Simulation summary

HSE06 predicts that Ge-site Hg (HgGe) in tetragonal germania (charge -1, spin 1/2, about D2h symmetry, nucleus: Ge with 6 O at 1.83 to 1.94 Å, 2.93 Å from the atom with the most spin, mean of 2 alike) has a quadrupole coupling eQVzz/h of ⁷³Ge of -30.6 MHz, a field-gradient asymmetry η of 0.16, a net spin on the atom (in its Voronoi cell) of -0.002 electrons, a net s spin on the atom (in its PAW sphere) of -0.003 electrons, a net p spin on the atom (in its PAW sphere) of -0.001 electrons and a net d spin on the atom (in its PAW sphere) of -0.001 electrons.